Simulation summary

According to rev-vdW-DF2 with HSE06 band edges, a Ni_Ga center in ordered Ga0.5Al0.5Sb [No. 115] (ordered compound, μi set to the pure elements) (remark: not checked against measurements) has a midgap formation energy of 1.36 eV and a lowest-formation-energy charge state at midgap of -1 e.

According to TASK on r2SCAN+rVV10 geometries, a short-circuited WSi2(001)/HfO2(001)/WSi2(001) capacitor with a ferroelectric Pca2_1 film and Si-terminated electrodes (8 cation planes thick, tetragonal WSi2 strained to fit the film, abrupt single-domain model, polarization counted from cubic fluorite) (remark: not checked against measurements) has an electric field across the film thickness (negative when opposing the polarisation) of 6.2 MV/cm.

At the HSE06 (relaxed in HSE06) level, an O vacancy holding two H in amorphous In-Ga oxide (In:Ga = 1:5) (no. of sampled sites that can trap electrons: 8, Fermi level position: CBM) (remark: a learned potential made the glass; not checked against measurements) shows a percentage of sites favoring the +2 charge state energetically of 75 % and a percentage of sites favoring the 0 charge state energetically of 25 %.

According to r2SCAN with half a core hole, an O atom (neighbours In at 2.10 Å (which has 4 O), In at 2.17 Å (5 O), In at 2.24 Å (6 O), In at 2.41 Å (5 O); 2.57 Å from the defect) at an O vacancy (charge +2; the missing O was bonded to 3 In; nearest metals In at 2.2 Å, In at 2.4 Å, In at 2.6 Å, In at 3.0 Å and In at 3.4 Å) in non-crystalline In2O3 (remark: such values missed their lab check; a learned potential made the glass) has an O K-edge onset energy relative to that of the same atom in the defect-free cell of -0.13 eV and a shift of the intensity-weighted mean energy of the O K-edge absorption vs. the same atom with the defect absent of -0.04 eV.

At the LAK on r2SCAN geometries level, a Ga atom (bonded to 4 O; 3.50 Å from the defect) at an O vacancy holding one H (charge -1; as H on metal; the missing O was bonded to 1 In and 2 Ga; nearest metals Ga at 1.7 Å, Ga at 2.1 Å, Ga at 2.5 Å, In at 3.2 Å and In at 3.4 Å) in a-In–Ga–Zn–O with cation ratio In:Ga:Zn = 1:2:1 (remark: such values missed their lab check; a learned potential made the glass; metals trap two of the electrons, and in HSE06 such forms are almost never as stable as charge +1; includes a lasting rearrangement of the glass) shows a quadrupole interaction constant C_Q of the ⁷¹Ga nucleus of 16.8 MHz.

At the r²SCAN level, Au on Si's site in beta-Si3N4 [P63/m] (charge -3) shows a net atomic charge from Bader analysis for one Si atom 2.8 Å from the center of the defect of 3.07 e, a mean Bader charge per atom for 2 N atoms lying 3.0 Å from the defect center of -2.31 e, a net atomic charge from Bader analysis for one Si atom 3.1 Å from the center of the defect of 3.08 e, a net atomic charge from Bader analysis for one Si atom 3.2 Å from the center of the defect of 3.09 e, a net atomic charge from Bader analysis for one Si atom 3.3 Å from the center of the defect of 3.08 e and a net atomic charge from Bader analysis for one N atom 3.4 Å from the center of the defect of -2.31 e.

At the r²SCAN level, Cd impurity in ZrB2 [No. 191] (chemical-potential range limited by precipitation of the pure elements or by vacancies forming spontaneously, without other compounds as competing phases) (remark: this method missed its lab check; may not be converged with the cell's size; this route is in doubt) shows an activation energy for Zr-vacancy-mediated diffusion at equilibrium under Zr-rich conditions, referenced to the most stable site of 11.16 eV and an equilibrium Ea for Zr-vacancy-assisted diffusion from the ground-state site, B-rich of 7.10 eV.

At the PBE0-D3(BJ)//ωB97X-D3(BJ) level, the gas-phase dissociative ionization e⁻ + Te(tBu)Cl → TeCl⁺ + tBu + 2 e⁻ (remark: not checked against measurements) shows a reaction threshold energy from thermochemistry at 0 K of 10.82 eV.

According to PBEsol on HSE06 geometries, a Bi_Zn center in ZnO (+2 charge state, S = 1/2, near-C3v symmetry) (remark: another electronic state than HSE06's; not a gapped ground state in this method) has a combined contribution of all bismuth atoms to the net spin magnetisation of 0.06 electrons, a combined contribution of all oxygen atoms to the net spin magnetisation of 0.75 electrons and a combined contribution of all zinc atoms to the net spin magnetisation of 0.19 electrons.

At the r²SCAN level, F on O's site next to Ti on Hf's site in HfSiO4 [I41/amd] (charge 0, Cs symmetry, atom: the defect's F, with 1 Si and 1 Hf as neighbours) shows an on-site IFC along the stiffest principal axis (rest of the lattice fixed) of 28.1 eV/Å², a self-force constant along the middle principal axis with the rest of the lattice frozen of 6.27 eV/Å² and an on-site IFC (softest axis, other atoms fixed) of 3.25 eV/Å².

According to ωB97M-V//ωB97X-D3(BJ), the product complex of the gas-phase silylation Co(Me-amd)2 + SiH4 → Co(Me-amd)(SiH3) + HMe-amd (quartet; HMe-amd: N,N'-dimethylacetamidine, Me-amd: N,N'-dimethylacetamidinate) (remark: not checked against measurements) has a ΔH(298 K) relative to separated reactants of 2.2 kJ/mol.

At the ωB97M-V//ωB97X-D3(BJ) level, the pre-reaction complex of the gas-phase ligand exchange RhCl3 + SiH2I2 → RhCl2I + SiH2ClI (2S+1 = 1) (remark: not checked against measurements; a ground state's spin is unsure) shows a ΔH(298 K) relative to separated reactants of -93.4 kJ/mol.

According to r2SCAN+rVV10 with HSE06 band edges, an Au_In center in InSb (optimal growth conditions for doping, Au at -0.14 eV and In at -0.4 eV on a chemical-potential scale where the pure elements are 0) (remark: an unsure finite-size correction; not checked against measurements) has a formation energy at the VBM for charge state 0 of 1.48 eV, a formation energy at the VBM for charge state -1 of 1.64 eV, a formation energy at the VBM for charge state -2 of 2.00 eV and a midgap formation energy of 1.46 eV.

According to ωB97X-D3(BJ), the reactant complex of the gas-phase ligand exchange SiH(N(CH3)2)3 + AlCl3 → SiCl(N(CH3)2)3 + AlHCl2 (singlet) has an Al–H distance (bond formed in the reaction) of 2.85 Å and a MBO(Al–H) for the bond formed during the reaction of 0.00.

According to PBEsol on HSE06 geometries, the Mg_Hf–Y_Hf center in monoclinic HfO2 [No. 14] (charge 0, spin 1/2, about C1 symmetry, nucleus: O with 1 O at 1.32 Å, 1 Hf at 2.29 Å and 1 Mg at 2.30 Å, with the most spin) has an isotropic hyperfine parameter a for ¹⁷O of -17.6 MHz, a uniaxial hyperfine constant b of the oxygen-17 nucleus (A∥ = a + 2b) of -63.7 MHz and an integrated spin magnetization in the atom's Voronoi volume of 0.367 electrons.

At the LAK on r2SCAN geometries level, an O atom (bonded to 1 In, 1 Ga and 2 Zn; 3.83 Å from the defect) at interstitial H (charge -1; as a hydroxyl; nearest metals Ga at 2.6 Å, Ga at 2.7 Å, In at 2.9 Å, Ga at 3.0 Å and Ga at 3.4 Å) in non-crystalline InGaZnO4 (remark: such values missed their lab check; a learned potential made the glass; metals trap two of the electrons, and in HSE06 such forms are almost never as stable as charge +1; includes a lasting rearrangement of the glass) shows a nuclear quadrupole coupling constant C_Q of ¹⁷O of 3.47 MHz.

At the r²SCAN level, K impurity in ZrC [No. 225] (chemical-potential range limited by precipitation of the pure elements or by vacancies forming spontaneously, without other compounds as competing phases) (remark: this method missed its lab check; this route is in doubt) shows an activation energy for Zr-vacancy-mediated diffusion at equilibrium under Zr-rich conditions, referenced to the most stable site of 7.52 eV and an equilibrium Ea for Zr-vacancy-assisted diffusion from the ground-state site, C-rich of 6.38 eV.

At the RPBE ΔSCF on r2SCAN+rVV10 geometries level, an F atom (in F4Ta; bonded to Ta, and to Si of the surface) of reacted TaF5 (split into F4Ta (on Si) and F (on Si)) on clean NiSi(010) surface (indexed in Pnma with b as the shortest axis) (surface concentration Γ = 0.89 nm⁻²) (remark: not checked against measurements; the thin slab distorts; the surface is metastable, as it has a lower form; other products may be lower) shows a ΔEB(F 1s) + Φ(adsorbate-free surface), relative to the average over 5 F bonded to Ta in gaseous TaF5 of -2.10 eV.

According to RPBE//rev-vdW-DF2, CH3CH2OH adsorbed on Ru(0001) precovered with 1.3 dmpd per nm² (1.59 nm² cell, dmpd: 2,4-dimethylpentadienyl) (remark: the same calculation in rev-vdW-DF2 missed its lab check on clean surfaces) has a ΔE_ads (negative for stable adsorption) of 0.15 eV.

At the PW6B95-D3(BJ)//ωB97X-D3(BJ) level, the gas-phase protolysis Ru(CH2CHCH2)2(cod) + N2H4 → Ru(CH2CHCH2)(NH2NH)(cod) + CH3CHCH2 (cod: 1,5-cyclooctadiene) (remark: the same calculation in ωB97M-V missed its lab check on activation energies; a far lower saddle may exist) shows an enthalpy barrier at 298 K with respect to the free reactants on the singlet potential energy surface of 92.7 kJ/mol.

According to HSE, a Pt_Ga center in GaN (charge -1, spin 1, about C3v symmetry, nucleus: N with 3 Ga at 1.90 Å and 1 Pt at 2.09 Å, 2.09 Å from the atom with the most spin) has a smallest-magnitude principal value of the ¹⁴N hyperfine tensor of 1.37 MHz, a ¹⁴N HFC principal value Aii (second largest in magnitude) of 1.37 MHz, a principal ¹⁴N hyperfine coupling constant of largest magnitude of -3.60 MHz and a core spin-polarisation contribution to the ¹⁴N Fermi contact term of -1.27 MHz.

According to r2SCAN ΔSCF on r2SCAN+rVV10 geometries, a Cl atom (in Cl2In; bonded to In, and to Ta of the surface; one of 2 alike) of reacted InCl3 (split into Cl2In (on Ta) and Cl (on Ta)) on bare cubic TaN(100), distorted (coverage 0.65 per nm²) (remark: its lab check passed, but had no case like this; the thin slab distorts; the surface is metastable, as it has a lower form; the slab is probably too thin, so it may be 0.4 eV off; other products may be lower) has a Cl 2p3/2 BE (vs. EF, one-point calibration to experiment) of 198.73 eV.

At the rev-vdW-DF2 level, the band of the O-H stretch of OH bonded to two Al (2 modes per cell) at the reacting site before the step O-H* + (O)2HfCl2* → (O)3HfCl* + HCl (earlier: HfCl4 binds at O-H and loses Cl as HCl, then the grafted group loses Cl as HCl to another O-H) on hydroxyl-covered (0001) face of alpha-Al2O3 with 15.3 bridged OH groups/nm² (supercell cross-section 1.4 nm²) (remark: such values missed their lab check in r2SCAN+rVV10) shows a harmonic freq. (intensity-weighted avg.) of 3658 cm-1.

According to r2SCAN+rVV10, the reaction La(NMe2)* + 2 Cl* → La vacancy + LaCl2(NMe2)(g) at a top La atom (originally bonded to 8 Cl) on LaCl3 (10-10) (1.96 nm^2 surface supercell) (remark: not checked against measurements) has an etch product desorption energy of 4.73 eV.

At the r²SCAN level, V_WV_Si in WSi2 [No. 139] (remark: this method missed its lab check on diffusion in compounds; a lower path may exist; uses lower magnetic states in which it wasn't relaxed) shows a basal-plane migration energy of 4.42 eV, an in-plane (basal) migration barrier Em (reference: lowest metastable intermediate on the path) of 4.05 eV and a migration barrier along c of 5.80 eV.

According to r2SCAN ΔSCF on HSE06 geometries, a Ga atom (bonded to 5 O at 1.86 to 2.02 Å; 2.4 Å from the defect's centre; at the interface) at an O vacancy (charge +2; 0.8 Å into the β-Ga2O3 from the interface) in a stack of amorphous Al2O3 film on a β-Ga2O3(-201) substrate (remark: atoms' shifts narrowly missed their lab check; one small model of the interface; the glass has partly ordered; includes a wider rearrangement of the stack) has a Ga 2p core-level shift relative to the same atom in the defect-free structure of 0.83 eV.

At the B2GP-PLYP-D3(BJ)//ωB97X-D3(BJ) level, the gas-phase dissociative ionization e⁻ + TaCl3(OiPr)2 → TaCl2(OiPr)2⁺ + Cl + 2 e⁻ (remark: not checked against measurements) shows a reaction threshold energy from thermochemistry at 0 K of 9.64 eV.

At the PBE0-D3(BJ) on r2SCAN+rVV10 geometries level, the reaction La-O + H2 → La-H + H-O of one molecule with one La-O bond in glassy LaAlO3 (at a representative 2.68 Å La–O bond, with the attacked La coordinated by 6 O, and the leaving O by 1 Al and 3 La at 92°, 100° and 141° to that bond) (remark: a learned potential made the glass; the attacked bond doesn't fully break) shows a computed supercell bandgap at the Γ point in the transition state of 5.21 eV and a computed HOMO–LUMO gap of the product cell at Γ of 5.24 eV.

According to ωB97M-V/SMD//B3LYP-D4, the third transition state in the aqueous cleavage of the Ga-Sb bond of Ga(OH)2(H2O)-SbH2 (a cluster model of GaSb) by H3PO4 (3 further explicit waters, etchant at 1 mol/L, a path on which the metal first binds the new group; at this point: Ga-Sb breaks) (remark: the vibrations don't confirm a saddle) has a WBI of the Ga–Sb bond to the leaving group of 0.26.

At the harmonic transition-state theory on optB88-vdW//rev-vdW-DF2 level, the reaction Ir(C2H4)2(Cp)* + O* → Ir(cyclo[CCHCHCHCH])(C2H4)2* + OH* on Ir(111) precovered with 5.0 O per nm² (cell cross-section 1.61 nm^2) (remark: the same calculation in rev-vdW-DF2 missed its lab check on clean surfaces' barriers; a lower path, on which other bonds change too, may exist; may be too fast, as any rise to the separated fragments isn't counted) shows a 200 °C forward rate constant per site at unit coverages, log10(k/s⁻¹) of 7.7, a 300 °C forward rate constant per site at unit coverages, log10(k/s⁻¹) of 8.6 and a 400 °C forward rate constant per site at unit coverages, log10(k/s⁻¹) of 9.2.

At the r2SCAN on HSE06 geometries level, the Be_Ga–Hf_Ga center in beta-Ga2O3 (q = +1, S = 1/2, 4-fold and 6-fold coordinated Ga sites with mean O–Ga distances of 1.84 and 2.00 Å, approximate C1 symmetry) shows a combined contribution of all beryllium atoms to the net spin magnetisation of -0.01 electrons, a combined contribution of all gallium atoms to the net spin magnetisation of -0.02 electrons, a combined contribution of all hafnium atoms to the net spin magnetisation of 0.00 electrons and a combined contribution of all oxygen atoms to the net spin magnetisation of 1.03 electrons.

At the r²SCAN level, an In atom (bonded to 6 O at 2.07 to 2.33 Å) in amorphous indium-zinc oxide (5:1 In:Zn) (quenched, defect-free, sample ID 4) (remark: such values missed their lab check, which had only other elements; a learned potential made the glass) shows a C_Q(¹¹⁵In) of -178 MHz and a quadrupolar asymmetry parameter ηQ of 0.61.